Calculated properties

formula	system	functional	remark	long-range diffusion barrier relative to the most stable site, q = +1 [eV]
a-In-W-Zn-O (In:W:Zn = 3:1:2) containing an H_i defect	155-atom sample no. 6	HSE06	a learned potential made the glass; the activation energy is too high, to judge by measurements on In-Ga-Zn oxides	1.23